Crystal; Space group; Case; Functional; Remark; Substitution energy [eV]
monoclinic Cd₂MnO₆Sb; C2/m, No. 12; Cu_Cd, 1 in every 8 substituted; r2SCAN; "not the ground state; doubtful"; 2.15
cubic antiperovskite Ca₃GeO; Pm3̄m, No. 221; P_O, 1 in every 8 substituted; OFR2; doubtful: it includes the strain energy of another functional's geometry; 6.06
stannite Cu₂SiTe₄Zn; I4̄2m, No. 121; As_Si, 1 in every 4 substituted; HSE06; doubtful: it includes the strain energy of another functional's geometry; 1.10
monoclinic BaMgS₄Si; P2₁/m, No. 11; Sb_Mg, 1 in every 4 substituted; PBEsol+D3(BJ); doubtful: it includes the strain energy of another functional's geometry; 3.87
trigonal CNb₂; P3̄m1, No. 164; Ag_Nb, 1 in every 18 substituted; PBEsol; -; 2.89
thortveitite-type O₇Si₂Y₂; -; Bi_Y, 1 in every 6 substituted; PBEsol; -; 6.35
tetragonal ordered Cs₀.₅Li₀.₅Cl; P4/nmm, No. 129; Te_Cl (6-fold site), 1 in every 16 substituted; PBEsol; -; 3.88
hexagonal CMoNTi; P6₃mc, No. 186; S_N, 1 in every 8 substituted; MACE-MPA-0 (machine-learned potential); -; 1.16
CaRhGa3; I4mm; Si substituting for Ga (8-fold site), 1 in 15; r2SCAN+SOC; doubtful: it includes the strain energy of another functional's geometry; -0.05
tetra-auricupride (AuCu); -; Mo_Au, 1 in every 16 substituted; r2SCAN; -; 1.71
vacancy-ordered double perovskite Br₆Cs₂Te; -; I_Br, 1 in every 24 substituted; HSE06; -; 0.40
monoclinic Cd₂O₈Si₂Sn; C2/m, No. 12; S_O (site 2 of 4), 1 in every 16 substituted; PBEsol; -; 3.63
monoclinic ordered In₀.₅Al₀.₅As₀.₅Sb₀.₅; Pm, No. 6; Se_Sb (next to 1 Al and 3 In), 1 in every 6 substituted; r2SCAN; doubtful; -0.36
MgIn9Ga2; P4/mmm; Tl substituting for Ga, 1 in 4; r2SCAN; -; -0.08
orthorhombic Ca₂Ge₄NiPt₃; C222, No. 21; Pb_Ge (site 2 of 3), 1 in every 12 substituted; BEEF-vdW; doubtful: it includes the strain energy of another functional's geometry; 1.04
cubic Cr₃Si; Pm3̄n, No. 223; Fe_Si, 1 in every 8 substituted; GAM; doubtful: it includes the strain energy of another functional's geometry; 3.56
1T-NbS₂; P3̄m1, No. 164; Cu_Nb, 1 in every 9 substituted; r2SCAN+D3(BJ); -; 3.44
VSnS2Se2; P-3m1; Ga substituting for V, 1 in 4; LDA; doubtful; 1.21
trigonal C₈MoSi₃Ta₄; P3m1, No. 156; N_C (site 4 of 8), 1 in every 24 substituted; HSE06; doubtful: it includes the strain energy of another functional's geometry; -1.12
GeSi13; Cm; As substituting for Si (site 7 of 7), 1 in 65; PET-OMat-S (machine-learned potential); -; 0.25
orthorhombic AlCo₃NbNi₃; Amm2, No. 38; Sn_Al, 1 in every 4 substituted; mBEEF; doubtful: it includes the strain energy of another functional's geometry; 1.29
cubic AuSc; Pm3̄m, No. 221; Hf_Sc, 1 in every 16 substituted; SevenNet-l3i5 (machine-learned potential); -; 0.61
trigonal AgAl₆Cu₂Ni; P3m1, No. 156; Fe_Ni, 1 in every 4 substituted; MACE-MPA-0 (machine-learned potential); -; 0.46
Ca2PtAu; Amm2; Zr substituting for Ca (next to 4 Au and 3 Pt), 1 in 12; PBEsol; doubtful; 0.42
orthorhombic Al₆Ru; Cmcm, No. 63; Pb_Al (site 3 of 3), 1 in every 24 substituted; HSE06; doubtful: it includes the strain energy of another functional's geometry; 1.99
cubic ordered Na₀.₆₂₅Li₀.₃₇₅; Im3̄m, No. 229; Bi_Na (next to 8 Na), 1 in every 20 substituted; SCAN; doubtful: it includes the strain energy of another functional's geometry; -1.44
tetragonal CHf₂N₂Nb; I4mm, No. 107; Zr_Hf (next to 4 C and 2 N), 1 in every 10 substituted; optB88-vdW; doubtful: it includes the strain energy of another functional's geometry; 0.13
monoclinic AgTe₂Tl₃; P2₁/c, No. 14; Pb_Tl (12-fold site), 1 in every 12 substituted; PET-OMat-S (machine-learned potential); -; 0.34
monoclinic Ge₃Si₅Sn₄; Pm, No. 6; Mg_Sn (next to 2 Si and 2 Sn), 1 in every 8 substituted; PBEsol; doubtful; 0.47
cubic Ir₆RhTi; Fm3̄m, No. 225; Au_Rh, 1 in every 4 substituted; r2SCAN+rVV10; -; 1.76
Al6P5As; C222; Cd substituting for Al (next to 1 As and 3 P), 1 in 24; mBEEF; doubtful: it includes the strain energy of another functional's geometry; 2.46
tetragonal Br₅Cs₂IZr; I4mm, No. 107; Rb_Cs, 1 in every 8 substituted; HSE06; doubtful: it includes the strain energy of another functional's geometry; 0.24